Compound, System, Method, Remark, Result
the reaction Rh(acac)3* → Rh(CH3C(O)CHC(CH2)O)(acac)2* + H* on Rh(211) precovered with 5.6 CO per nm², "1.78 nm² cell, acac: acetylacetonate", harmonic transition-state theory on rev-vdW-DF2, "this method missed its lab check on clean surfaces' barriers; may be too fast, as any rise to the separated fragments isn't counted", log10 of the forward rate constant in s⁻¹ (200 °C) 8.9; log10 of the forward rate constant in s⁻¹ (300 °C) 9.6; log10 of the forward rate constant in s⁻¹ (400 °C) 10.1
reaction MoCp2Cl2* → MoCpCl2* + (Cp)* on Mo(110) precovered with 1.7 (Cp) per nm², cell cross-section 1.75 nm^2, harmonic transition-state theory on RPBE//rev-vdW-DF2, "an adsorbed state may be short-lived; the path may rise further; only an estimate, as no saddle converged; may be too fast, as any rise to the separated fragments isn't counted", log10 of the forward rate constant in s⁻¹ (200 °C) 5.2; log10 of the forward rate constant in s⁻¹ (300 °C) 6.4; log10 of the forward rate constant in s⁻¹ (400 °C) 7.3
SiH(CH₃)₃* → Si(CH₃)₃* + H* step on an Ru(0001) slab with 3.1 Me-amd per nm² already adsorbed, "1.59 nm² cell, Me-amd: N,N'-dimethylacetamidinate", harmonic transition-state theory on r2SCAN+rVV10//rev-vdW-DF2, "the same calculation in rev-vdW-DF2 missed its lab check on clean surfaces' barriers; the barrier may be too high, as the path starts above the reactants' lowest state; may be too fast, as any rise to the separated fragments isn't counted", "log10 of the forward rate constant in s⁻¹ (200 °C) 0.2; log10 of the forward rate constant in s⁻¹ (300 °C) 1.9; log10 of the forward rate constant in s⁻¹ (400 °C) 3.0; log10 of the reaction probability per collision from the gas (300 °C, if the layer doesn't block it) -10.6"
N₂H₄* → 2 NH₂* reaction on the (111) facet of Ir carrying 1.9 EtCp ligands per nm², cell cross-section 1.61 nm^2, harmonic transition-state theory on r2SCAN+rVV10//rev-vdW-DF2, the same calculation in rev-vdW-DF2 missed its lab check on clean surfaces' barriers, "log10 of the forward rate constant in s⁻¹ (200 °C) 8.1; log10 of the forward rate constant in s⁻¹ (300 °C) 8.8; log10 of the forward rate constant in s⁻¹ (400 °C) 9.3; log10 of the backward rate constant in s⁻¹ (300 °C, per site at unit coverages) -0.5"